Simulation summary

At the HSE06 level, the (101) surface of Sr3Al2O6 (I4/mmm) (7.4 Å film) shows an ionization energy of 5.51 eV.
At the r²SCAN level, the (11-20) face of ScIn<sub>2</sub>N<sub>3</sub> (No. 156) (thickness t = 7.0 Å) shows a calculated band gap of 1.16 eV.